First-principles data

Compound & Case & Method & Remark & Result \\
\hline
gaseous SiF3(NH2) & - & PBE0-D3(BJ) & - & central-atom-to-ligand Si-F distance 1.574 Å; central-atom-to-ligand Si-N distance 1.672 Å; IAO atomic charge at the Si center 2.01 e; q_Bader(Si), central atom 3.30 e \\
an adlayer of NH3 on Rh(111) & 1.01 nm² cell & harmonic free energies on r²SCAN+rVV10//rev-vdW-DF2 & rough, and ignores reactions & equilibrium surface coverage at 200 °C under 10 Pa of NH3 1.0 per nm²; equilibrium surface coverage at 300 °C under 10 Pa of NH3 0.0 per nm²; equilibrium surface coverage at 400 °C under 10 Pa of NH3 0.0 per nm² \\
gaseous Hf(OH)⁻ & triplet, anion of: hydroxohafnium & r²SCAN-D4//ωB97X-D3(BJ) & the singlet is spin-contaminated, so the true gap is probably about twice this; more diffuse functions might bind the anion more; the ion is at best metastable & electronic energy of the singlet state with respect to the triplet state 0.08 eV \\
normal Al-O bond near the interface of a-Al2O3 on a-InGaZnO4 & 0.8 Å into the amorphous Al2O3 from interface 2, total charge 0, reaction: Al-O + H2 → Al-H + H-O & RPBE & one path at one site in one model; a doubtful saddle; no saddle lies above both ends; not checked against measurements & TS energy referenced to the separated reactants, neutral site and gas-phase H2 1.69 eV \\